Calculated properties

A Ga atom (with a share of the trapped electrons; neighbours O at 1.87, 2.08 and 2.11 Å; nearest metal In at 2.96 Å; 3.32 Å from the defect) at an O vacancy holding one H (charge -1; as H on metal; the missing O was bonded to 3 In and 1 Ga; nearest metals Ga at 1.9 Å, In at 2.4 Å, In at 2.6 Å, In at 2.7 Å and In at 3.1 Å) in amorphous In-Ga-O with In:Ga = 1:1 was studied in DFT (r2SCAN) (remark: such values missed their lab check; a learned potential made the glass; it may ionize in a larger cell; metals trap two of the electrons, and in HSE06 such forms are almost never as stable as charge +1; includes a lasting rearrangement of the glass), where its ⁷¹Ga quadrupolar coupling constant C_Q equals -29.5 MHz and its EFG asymmetry parameter η equals 0.70.
Within DD-PBE0 on HSE06 geometries, a pair made of a B atom occupying a C lattice site and a Ge atom occupying a Si lattice site in 4H-carborundum (4H polytype, charge 0, spin 1/2, on the hexagonal site of Si and the quasi-cubic site of C, about C1 symmetry, nucleus: C with 4 Si at 1.89 to 1.90 Å, 3.04 Å from the atom with the most spin) is found to have a carbon-13 contact hyperfine coupling of 15.8 MHz, a dipolar ¹³C hyperfine coupling constant T (A∥ = a_iso + 2T) of 11.4 MHz and a Voronoi spin population of the atom of 0.103 electrons.
a short-circuited IrAl(001)/Ga0.67Sc0.33N(0001)/IrAl(001) capacitor with a wurtzite film and Ir-terminated electrodes (8 cation planes thick, ordered alloy with zigzag chains of the rarer cation, CsCl-type IrAl strained to fit the film, abrupt single-domain model, at the interface that the polarization points away from) was studied in r2SCAN+rVV10 (remark: not checked against measurements), where its area-normalised count of contacts from film scandium to electrode iridium equals 11.7 per nm², its shortest distance from a film scandium atom to an electrode iridium atom equals 2.74 Å and its average Sc(film)–Ir(electrode) contact distance equals 3.19 Å.
Within HSE06 on r2SCAN geometries, an O atom (bonded to 3 In and 1 Zn; 3.80 Å from the defect) at an O vacancy (charge 0; the missing O was bonded to 2 In and 2 Zn; nearest metals In at 1.6 Å, Zn at 1.8 Å, In at 2.3 Å, Zn at 2.5 Å and Zn at 3.4 Å) in a-InGaZnO (In:Ga:Zn = 2:1:3) (remark: such values missed their lab check; a learned potential made the glass) is found to have a NQCC C_Q for ¹⁷O of 2.31 MHz.
Within HSE06 ΔSCF on r2SCAN+rVV10 geometries, a surface In atom (bonded to 5 O, and to O of the adsorbate; 1.4 Å below the adsorbate-free surface's top heavy atom; one of 2 alike) beside the adsorbed product of the step OH* + CF3COOH → O2CCF3* + H2O on hydroxylated bixbyite In2O3(111), with 3.4 bridging OH per nm² (coverage 0.56 per nm²) (remark: its lab check passed, but had no case like this; its calibration, in a metal, may not carry over; the product may have lower forms) is found to have an In 3d5/2 binding energy (referenced to the vacuum level of the adsorbate-free surface, calibrated to one measured line) of 448.47 eV.
A surface Si atom (bonded to 3 N, and to C of the adsorbate; 0.2 Å below the adsorbate-free surface's top heavy atom; one of 2 alike) beside reacted Pt(MeCp)Me3 (split into C9H15Pt (on N and Si) and H (on N)) on bare (0001)-oriented β-Si3N4 surface (coverage 0.67 per nm²) was studied in r2SCAN ΔSCF on r2SCAN+rVV10 geometries (remark: its lab check passed, but had no case like this; the surface is metastable, as it has a lower form; other products may be lower), where its Si 2p3/2 binding energy (referenced to the vacuum level of the adsorbate-free surface, calibrated to one measured line) equals 107.10 eV, its EB(Si 2p3/2) − EB(substrate Si 2p3/2) equals 0.29 eV, its initial-state part of BE(Si 2p3/2) − BE(substrate Si 2p3/2) equals 0.24 eV and its ΔBE_final(Si 2p3/2) vs. substrate peak equals 0.05 eV.
Within r2SCAN+rVV10//rev-vdW-DF2, the dissociation of adsorbed CH3C(CH)C(CH)CH3 into adsorbed CH3C(C)C(CH)CH3 and H on the Al/Ru-terminated RuAl(110) surface (remark: not checked against measurements; the slab's lower magnetic state isn't used) is found to have a reaction energy relative to isolated adsorbed species, without coadsorbate interactions of -0.50 eV.
Within r2SCAN+rVV10 on r2SCAN geometries, one impact of a neutral 50 eV Ar atom on chlorinated HfO2(-111) (monoclinic) with 2.3 terminal Cl and 6.9 bridging Cl per square nanometre (incident along the normal, on a line that passes 0.48 Å from Cl 1.1 Å above the top and 1.72 Å from Hf 0.6 Å below the top, slab at 0 K, at the moment of the greatest force on the projectile) (remark: not checked against measurements; one trajectory, not a mean) is found to have a P.E. w.r.t. the resting slab and a non-interacting projectile of 21.88 eV.
Within rev-vdW-DF2, the band of the O-H stretch of OH bonded to Hf and Si (one mode per cell) at the reacting site after the step O-HfCl(OH)2* + H2O → O-Hf(OH)3* + HCl (earlier: HfCl4 binds at O-H and loses Cl as HCl, then H2O replaces the grafted group's Cl with OH, releasing HCl (twice)) on α-cristobalite SiO2(101) with 4.9 single silanols per nm² (1.6 nm² cell) (remark: the product may have lower forms) is found to have an average length of the stretching bonds of 0.979 Å.
wurtzite-structure GaN containing 4.17 at.% beryllium and 4.17 at.% germanium relative to total cations (stress-free, one quasi-random Ga44Be2Ge2N48 cell, single domain) was studied in r2SCAN+rVV10 (remark: not checked against measurements), where its piezoelectric tensor element e33 equals 0.74 C/m2, its piezoelectric tensor element e31 equals -0.42 C/m2, its piezoelectric tensor element e15 equals -0.29 C/m2 and its piezoelectric modulus e31,f of a laterally clamped film equals -0.60 C/m2.
A pair made of a F atom occupying an O lattice site and a N atom occupying an O lattice site in hexagonal lanthanum sesquioxide (charge -1, spin 1/2, on the O site with 6 La at a mean 2.73 Å and the O site with 4 La at a mean 2.39 Å, about Cs symmetry, nucleus: O with 4 La at 2.32 to 2.46 Å, 2.46 Å from the atom with the most spin, mean of 2 alike) was studied in r2SCAN on HSE06 geometries (remark: this charge is never the stable one; the defect's images may have set the spin's place; in a test radical the isotropic part was over 25% off the all-electron value), where its ¹⁷O A_iso equals -3.96 MHz and its A_dip(¹⁷O) (A∥ = A_iso + 2A_dip) equals -3.41 MHz.
the vapor-phase conversion of AlF3 and SiH(CH3)3 into AlHF2 and SiF(CH3)3 by exchange of ligands was studied in CCSD(T)//ωB97X-D3(BJ) (remark: not checked against measurements), where its activation enthalpy at 298 K relative to the separated reactants on the singlet surface equals 17.9 kJ/mol.
Within RPBE-D3//r2SCAN+rVV10, Si(OEt)4 adsorbed on fluorinated β-Ga2O3(010), with 2.9 terminal F and 8.7 bridging F per nm² (coverage 0.73 per nm², intact) (remark: not checked against measurements; the surface is metastable, as it has a lower form) is found to have an adsorption energy (negative if bound) of -1.47 eV.
An N atom (bonded to 2 C and Si, and to Al of the surface) of intact adsorbed SiH2(NEt2)2 on amorphous Al2O3 with 7.2 OH per nm² (coverage 0.45 per nm²) was studied in HSE06 ΔSCF on r2SCAN+rVV10 geometries (remark: its lab check passed, but had no case like this; one small patch, and a learned potential made the glass; the surface is metastable, as it has a lower form), where its N 1s binding energy (referenced to the vacuum level of the adsorbate-free surface, calibrated to one measured line) equals 404.51 eV.
thermal HfSi ALD (HfI4 → SiH4) on the Si-terminated (210) face of HfSi (axis convention b < c < a) (doses: 10 Pa for 2 s then 100 Pa for 10 s, with 5 s purges) was studied in a mean-field microkinetic model on optB88-vdW//rev-vdW-DF2 (worse than guessing on published processes) (remark: this model missed its lab check; some by-products' volatility is assumed; no growth of HfSi; that may be false, as this functional puts deposition too far uphill), where its net growth per cycle of hafnium at a deposition temperature of 100 °C equals 0.00 atoms/nm², its net growth per cycle of silicon at a deposition temperature of 100 °C equals 0.00 atoms/nm², its net growth per cycle of hafnium at a deposition temperature of 200 °C equals 0.00 atoms/nm², its net growth per cycle of silicon at a deposition temperature of 200 °C equals 0.00 atoms/nm², its net growth per cycle of hafnium at a deposition temperature of 300 °C equals 0.00 atoms/nm² and its net growth per cycle of silicon at a deposition temperature of 300 °C equals 0.00 atoms/nm².
An O atom (bonded to 4 Zn; 3.07 Å from the defect) at an O vacancy holding two H (charge 0; as two H on metals; the missing O was bonded to 4 Zn; nearest metals Zn at 1.6 Å, Zn at 1.8 Å, Zn at 2.3 Å, Zn at 2.6 Å and Zn at 3.4 Å) in amorphous Ga-Zn-O with Ga:Zn = 1:2 was studied in HSE06 on r2SCAN geometries (remark: such values missed their lab check; a learned potential made the glass; the sign means little, as η is near 1), where its NQCC C_Q for ¹⁷O equals -1.74 MHz.
Within HSE06+D3(BJ), an O vacancy near the interface of a-Al2O3 on ML MoS2 (1.5 Å into the amorphous Al2O3 from interface 1, at a site bonded to 3 Al) (remark: one site in one model) is found to have a total spin magnetic moment (q = 0) of 0.00 Bohr magnetons and a shortest Al–Al internuclear distance across the vacancy with defect charge q = 0 of 2.72 Å.
Within r2SCAN-D4/SMD//B3LYP-D4, the aqueous cleavage of the Si-N bond of SiCl(OH)2-NHSiH3 (a cluster model of nitride with leftover Cl) by HF with H3PO4 (3 further explicit waters, etchant at 1 mol/L, its parts already together, associative path) (remark: this method missed its lab check; in ωB97M-V/SMD it lies below a neighboring minimum, so is no barrier from that side) is found to have a ΔG‡(TS1) vs. separated reactants (Si–O formation + H transfer, 25 °C) of 38.7 kJ/mol and a Gibbs free energy of the second transition state (H transfer) relative to the separated reactants at 25 °C of 37.1 kJ/mol.
gaseous Cu(nacnac)(SMe2) (name: (dimethyl sulfide)(N,N'-dimethyl-2,4-pentanediiminato)copper) was studied in ωB97M-V//ωB97X-D3(BJ), where its ΔE_relax (cation, neutral geometry → cation geometry) equals -0.12 eV.
An O atom (neighbours Zn at 1.87 Å (which has 4 O), Ga at 1.87 Å (3 O), Zn at 1.91 Å (4 O); 2.42 Å from the defect) at an O vacancy (charge 0; the missing O was bonded to 1 Ga and 3 Zn; nearest metals Ga at 1.5 Å, Zn at 1.6 Å, Zn at 2.7 Å, Zn at 2.8 Å and Zn at 3.1 Å) in amorphous Ga-Zn oxide (Ga:Zn = 1:5) was studied in LAK ΔSCF on r2SCAN geometries (remark: not checked against measurements; a learned potential made the glass), where its ΔBE(O 1s) relative to the O mean in the defect-free film equals -0.31 eV.
Within PBEsol ΔSCF on HSE06 geometries, an O atom (bonded to 1 H at 0.98 Å, 1 Ga at 1.99 Å and 1 In at 2.20 Å; bonded to the added H; 5.3 Å into the amorphous InGaZn4O7 from the interface) at Al on Zn's site with added H (charge +2; 3.6 Å into the amorphous InGaZn4O7 from the interface) in a stack of amorphous HfO2 on amorphous InGaZn4O7 (remark: atoms' shifts narrowly missed their lab check; one small model of the interface) is found to have an O 1s core-level shift with respect to the mean binding energy in the interior of a-InGaZn4O7 without the defect of 1.71 eV, an O 1s core-level shift in the initial-state approximation, relative to the average for atoms inside the amorphous InGaZn4O7 in the absence of the defect of 1.00 eV and an O 1s final-state shift, referenced to the mean peak position in the interior of the pristine amorphous InGaZn4O7 of 0.71 eV.
aqueous-phase scission of the tin–oxygen bond in Sn(OH)F2-OSn(OH)3 (a molecular model for SnO2) by the F⁻ ion (3 further explicit waters, etchant at 1 mol/L, a path on which the metal first binds the new group) was studied in ωB97M-V/C-PCM//B3LYP-D4 (remark: this method missed its lab check; includes the metal's uptake of water; the metal may hold too few waters; forms with a further bridge, which can be much lower, were left out), where its ΔG(separated reactants → reactant complex) at 25 °C equals -159.2 kJ/mol, its Gibbs energy with respect to the infinitely separated reactants of the intermediate with the bond intact and a new group other than water coordinated to the metal at 25 °C equals -205.8 kJ/mol, its G(TS2) − G(separated reactants) for the Sn–O bond-breaking step at 25 °C equals -134.3 kJ/mol and its product-complex free energy at 25 °C, referenced to the free reactants equals -157.3 kJ/mol.
A pair made of a N atom occupying an O lattice site and a missing O atom in C-type yttrium sesquioxide (charge 0, spin 1/2, about C1 symmetry, nucleus: O with 4 Y at 2.18 to 2.35 Å, 6.21 Å from the atom with the most spin) was studied in DD-PBE0 on HSE06 geometries, where its ¹⁷O A_iso equals -9.17 MHz, its A_dip(¹⁷O) (A∥ = A_iso + 2A_dip) equals -1.39 MHz, its quadrupolar coupling constant χ of oxygen-17 equals -0.79 MHz and its Voronoi spin population of the atom equals 0.010 electrons.
(Li, Si) co-doped layered hexagonal AlN with 2.08% Li and 4.17% Si on the cation sites, layers held flat (stress-free, one quasi-random Al45Si2LiN48 cell) was studied in r2SCAN+rVV10 (remark: not checked against measurements), where its relative energy with respect to the wurtzite phase equals 217.1 meV per formula unit.
An In atom (neighbours O at 2.07, 2.08, 2.35 and 2.41 Å; H at 1.81 Å; nearest metal In at 3.22 Å; 1.81 Å from the defect) at an O vacancy with one H 2.8 Å away (charge -1; as H on metal; the missing O was bonded to 2 In and 1 Zn; the metals nearest to the vacant site are In at 1.8 Å, Zn at 1.9 Å, In at 2.5 Å, Zn at 2.7 Å and In at 3.6 Å) in amorphous In-Zn oxide (In:Zn = 5:1) was studied in HSE06 on r2SCAN geometries (remark: such values missed their lab check, which had only other elements; a learned potential made the glass; it may ionize in a larger cell; metals trap two of the electrons, and in HSE06 such forms are almost never as stable as charge +1), where its QCC C_Q for In-115 equals 359 MHz and its EFG asymmetry parameter η equals 0.37.
Within r2SCAN+rVV10, germanium- and titanium-codoped Hf0.5Zr0.5O2, space group Pbcn (No. 60), cation-site fractions 3.12% Ge and 3.12% Ti (stress-free, one quasi-random Hf15Zr15GeTiO64 cell) is found to have a mean Bader net atomic charge on germanium of 2.56 e, a mean Bader net atomic charge on hafnium of 2.74 e, a mean Bader net atomic charge on zirconium of 2.70 e, a mean Bader net atomic charge on titanium of 2.38 e and a mean Bader net atomic charge on oxygen of -1.35 e.
One Cl atom captured by the Ti monovacancy in titanium diboride (TiB2) [P6/mmm] (Cl next to 6 B and 2 Ti, including the vacancy's formation, Cl taken from HCl with release of H2, removed Ti referred to the pure element) was studied in r2SCAN+rVV10 on rescaled r2SCAN geometries (remark: not checked against measurements), where its heat of solution without zero-point correction equals 11.30 eV and its solution energy including r2SCAN zero-point energy equals 11.30 eV.
Within LDA + Kubo-Greenwood on PBEsol geometries, randomly placed Ag atoms on Al sites in NiAl [Pm-3m] (2.8 per 100 lattice sites, or 6% of the Al sites, atoms at rest, averaged over directions) is found to have a residual resistivity ρ0 of 5.5 μΩ·cm and a ratio of residual resistivity ρ0 to defect content of 1.9 μΩ cm per % of sites.
A pair made of a Se atom occupying an As lattice site and a missing Ga atom in ZB gallium monoarsenide (charge 0, spin 1, about Cs symmetry, nucleus: As with 3 Ga at 2.44 to 2.47 Å, 3.63 Å from the atom with the most spin) was studied in DD-PBE0 on HSE06 geometries (remark: the ground state is unsure; the isotropic part lacks core polarization), where its A_iso(⁷⁵As) equals 186 MHz and its ⁷⁵As anisotropic hyperfine constant b (A∥ = a + 2b) equals 29.9 MHz.
Within r2SCAN+rVV10, polar o-HfO2 with 6.25% of the cations replaced by Sc and 1.56% of the O sites left vacant as compensation ((001) film at +2% biaxial strain, one quasi-random Hf30Sc2O63 cell, uniform polarization reversal with the polar and spacer layers swapping roles) (remark: this method missed its lab check; the path passes a structure below both polar states; real films switch at far lower fields) is found to have an intrinsic coercive field from the maximum slope of the switching path, forward of 38.9 MV/cm and a backward intrinsic coercive field (maximum-slope estimate from the switching path) of 32.7 MV/cm.
GaMe3 adsorbed on InP(100)-(2×2), ending in P dimers with one H each (coverage 0.72 per nm², intact) was studied in r2SCAN+rVV10 in VASP (remark: not checked against measurements; at best metastable, as a reacted form is lower in r2SCAN+rVV10), where its adsorption energy (negative if bound) equals -0.96 eV.
Within r2SCAN+rVV10//rev-vdW-DF2, Rh(100) with adsorbed CC(O)CHC(O)O (remark: the same calculation in rev-vdW-DF2 missed its lab check) is found to have a formation energy E_f with respect to gaseous CH4, H2O and H2 of 5.56 eV.